Q: What does PBEsol (partly with r2SCAN force constants) + T-matrix and Boltzmann transport give for a substitutional sulfur impurity at the oxygen site in alpha-Al2O3 (1E20 defects/cm3 of charge +4, S shifted off its lattice site (interstitial-like, adjacent vacancy), phonon scattering by carriers not included) (remark: the same calculation in r2SCAN missed its lab check on dopants that give free carriers)?
A: The average inverse relaxation time for phonon-defect scattering at 2 THz (mass term only) is 0.029 ns⁻¹, the average inverse relaxation time for phonon-defect scattering at 3 THz (mass term only) is 0.16 ns⁻¹, the average inverse relaxation time for phonon-defect scattering at 4 THz (mass term only) is 0.57 ns⁻¹, the average inverse relaxation time for phonon-defect scattering at 6 THz (mass term only) is 5.0 ns⁻¹, the average inverse relaxation time for phonon-defect scattering at 8 THz (mass term only) is 16 ns⁻¹ and the average inverse relaxation time for phonon-defect scattering at 12 THz (mass term only) is 27 ns⁻¹.

Q: What does HSE06 (partly with r2SCAN force constants) + T-matrix and Boltzmann transport give for a substitutional platinum impurity at the gallium site in rhombohedral GaInZnO4 (R3m) (chemically ordered cell, 1E20 defects/cc, each of charge -1, Pt relaxes away from the substitutional site, carrier scattering of phonons omitted) (remark: the same calculation in r2SCAN missed its lab check on dopants that give free carriers; the real, disordered material conducts heat much less well)?
A: The average inverse relaxation time for phonon-defect scattering at 0.5 THz (mass term only) is 0.019 ns⁻¹, the average inverse relaxation time for phonon-defect scattering at 1 THz (mass term only) is 0.34 ns⁻¹, the average inverse relaxation time for phonon-defect scattering at 1.5 THz (mass term only) is 2.4 ns⁻¹, the average inverse relaxation time for phonon-defect scattering at 2 THz (mass term only) is 8.5 ns⁻¹, the average inverse relaxation time for phonon-defect scattering at 3 THz (mass term only) is 17 ns⁻¹ and the average inverse relaxation time for phonon-defect scattering at 4 THz (mass term only) is 45 ns⁻¹.

Q: What does HSE06 (partly with r2SCAN force constants) + T-matrix and Boltzmann transport give for K on Ga's site in beta-Ga2O3 (C2/m) (octahedral Ga site, charge -2, no free-carrier scattering, 1e20 defects/cm³) (remark: the same calculation in r2SCAN missed its lab check on dopants that give free carriers)?
A: The average inverse relaxation time for phonon-defect scattering at 1.5 THz (mass term only) is 0.076 ns⁻¹, the average inverse relaxation time for phonon-defect scattering at 2 THz (mass term only) is 0.27 ns⁻¹, the average inverse relaxation time for phonon-defect scattering at 3 THz (mass term only) is 1.3 ns⁻¹, the average inverse relaxation time for phonon-defect scattering at 4 THz (mass term only) is 8.4 ns⁻¹ and the average inverse relaxation time for phonon-defect scattering at 6 THz (mass term only) is 25 ns⁻¹.

Q: What does PBEsol (partly with r2SCAN force constants) + T-matrix and Boltzmann transport give for a substitutional potassium impurity at the indium site in zinc-blende InP (defect charge -2, K in a relaxed off-site position, scattering by free carriers excluded, 1e20 defects per cm³) (remark: the same calculation in r2SCAN missed its lab check on dopants that give free carriers)?
A: The average inverse relaxation time for phonon-defect scattering at 0.5 THz (mass term only) is 0.025 ns⁻¹, the average inverse relaxation time for phonon-defect scattering at 1 THz (mass term only) is 0.49 ns⁻¹, the average inverse relaxation time for phonon-defect scattering at 1.5 THz (mass term only) is 3.9 ns⁻¹, the average inverse relaxation time for phonon-defect scattering at 2 THz (mass term only) is 24 ns⁻¹ and the average inverse relaxation time for phonon-defect scattering at 3 THz (mass term only) is 75 ns⁻¹.

Q: What does r2SCAN + T-matrix and Boltzmann transport give for a substitutional silicon impurity at the aluminum site in cubic AlSb (F-43m) (1E20 defects/cm3 of charge -1, Si shifted off its lattice site (interstitial-like, adjacent vacancy), phonon scattering by carriers not included) (remark: this method missed its lab check on dopants that give free carriers)?
A: The average inverse relaxation time for phonon-defect scattering at 0.5 THz (mass term only) is 5.6e-06 ns⁻¹, the average inverse relaxation time for phonon-defect scattering at 1 THz (mass term only) is 0.00011 ns⁻¹, the average inverse relaxation time for phonon-defect scattering at 1.5 THz (mass term only) is 0.0012 ns⁻¹, the average inverse relaxation time for phonon-defect scattering at 2 THz (mass term only) is 0.0063 ns⁻¹ and the average inverse relaxation time for phonon-defect scattering at 3 THz (mass term only) is 0.0071 ns⁻¹.

Q: What does r2SCAN + T-matrix and Boltzmann transport give for a substitutional tin impurity at the arsenic site in zinc-blende InAs (charge state +1, 2 unpaired electrons, free-carrier scattering neglected, defect concentration 1 × 10²⁰ cm⁻³) (remark: this method missed its lab check on dopants that give free carriers; leaves out scattering by the defect's spin or reorientation; rough, as its electronic state depends on the k-points; the host's gap nearly or wholly closes in this functional; sensitive to a small gap between the defect's levels)?
A: The average inverse relaxation time for phonon-defect scattering at 0.5 THz (mass term only) is 0.0096 ns⁻¹, the average inverse relaxation time for phonon-defect scattering at 1 THz (mass term only) is 0.29 ns⁻¹, the average inverse relaxation time for phonon-defect scattering at 1.5 THz (mass term only) is 4.3 ns⁻¹ and the average inverse relaxation time for phonon-defect scattering at 2 THz (mass term only) is 2.0 ns⁻¹.

Q: What does r2SCAN + T-matrix and Boltzmann transport give for a substitutional cobalt impurity at the zinc site in wurtzite ZnO (P63mc) (charge state +1, 4 unpaired electrons, free-carrier scattering neglected, defect concentration 1 × 10²⁰ cm⁻³) (remark: this method missed its lab check on dopants that give free carriers; leaves out scattering by the defect's spin or reorientation; the change in the bonds probably reaches beyond the atoms calculated; the longest shear waves are probably too slow)?
A: The average inverse relaxation time for phonon-defect scattering at 0.5 THz (mass term only) is 0.00012 ns⁻¹ and the average inverse relaxation time for phonon-defect scattering at 1 THz (mass term only) is 0.0018 ns⁻¹.

Task: estimate the r2SCAN + T-matrix and Boltzmann transport result for Gd on C's site in 4H-SiC (P63mc) (4H polytype, quasi-cubic (k) C site, charge +2, 1 unpaired electron, Gd relaxed off the site, no free-carrier scattering, 1e20 defects/cm³) (remark: this method missed its lab check on dopants that give free carriers; leaves out scattering by the defect's spin or reorientation).
Answer: average inverse relaxation time for phonon-defect scattering at 2 THz (mass term only) 2.8 ns⁻¹, average inverse relaxation time for phonon-defect scattering at 3 THz (mass term only) 28 ns⁻¹, average inverse relaxation time for phonon-defect scattering at 4 THz (mass term only) 350 ns⁻¹, average inverse relaxation time for phonon-defect scattering at 6 THz (mass term only) 190 ns⁻¹, average inverse relaxation time for phonon-defect scattering at 8 THz (mass term only) 68 ns⁻¹ and average inverse relaxation time for phonon-defect scattering at 12 THz (mass term only) 79 ns⁻¹

Q: What does r2SCAN + T-matrix and Boltzmann transport give for Ce on Al's site in wurtzite AlN (P63mc) (neutral, 1 unpaired electron, 1e20 defects/cm³) (remark: this method missed its lab check; leaves out scattering by the defect's spin or reorientation)?
A: The average inverse relaxation time for phonon-defect scattering at 2 THz (mass term only) is 3.1 ns⁻¹, the average inverse relaxation time for phonon-defect scattering at 3 THz (mass term only) is 33 ns⁻¹, the average inverse relaxation time for phonon-defect scattering at 4 THz (mass term only) is 340 ns⁻¹, the average inverse relaxation time for phonon-defect scattering at 6 THz (mass term only) is 120 ns⁻¹, the average inverse relaxation time for phonon-defect scattering at 8 THz (mass term only) is 58 ns⁻¹ and the average inverse relaxation time for phonon-defect scattering at 12 THz (mass term only) is 72 ns⁻¹.

Q: What does HSE06 (partly with r2SCAN force constants) + T-matrix and Boltzmann transport give for W on Ge's site in rutile GeO2 (P42/mnm) (charge +2, no free-carrier scattering, 1e20 defects/cm³) (remark: the same calculation in r2SCAN missed its lab check on dopants that give free carriers)?
A: The average inverse relaxation time for phonon-defect scattering at 1.5 THz (mass term only) is 0.46 ns⁻¹, the average inverse relaxation time for phonon-defect scattering at 2 THz (mass term only) is 1.8 ns⁻¹, the average inverse relaxation time for phonon-defect scattering at 3 THz (mass term only) is 24 ns⁻¹, the average inverse relaxation time for phonon-defect scattering at 4 THz (mass term only) is 130 ns⁻¹, the average inverse relaxation time for phonon-defect scattering at 6 THz (mass term only) is 46 ns⁻¹ and the average inverse relaxation time for phonon-defect scattering at 8 THz (mass term only) is 31 ns⁻¹.

Task: estimate the HSE06 (partly with r2SCAN force constants) + T-matrix and Boltzmann transport result for Ag on Ge's site in zinc-blende GeSi (F-43m) (ordered model, charge -1, no free-carrier scattering, 1e20 defects/cm³) (remark: the same calculation in r2SCAN missed its lab check on dopants that give free carriers; rough, as its electronic state depends on the k-points; the real, disordered material conducts heat much less well; the force constants are rough).
Answer: average inverse relaxation time for phonon-defect scattering at 0.5 THz (mass term only) 0.0023 ns⁻¹, average inverse relaxation time for phonon-defect scattering at 1 THz (mass term only) 0.041 ns⁻¹, average inverse relaxation time for phonon-defect scattering at 1.5 THz (mass term only) 0.28 ns⁻¹, average inverse relaxation time for phonon-defect scattering at 2 THz (mass term only) 1.5 ns⁻¹, average inverse relaxation time for phonon-defect scattering at 3 THz (mass term only) 20 ns⁻¹ and average inverse relaxation time for phonon-defect scattering at 4 THz (mass term only) 12 ns⁻¹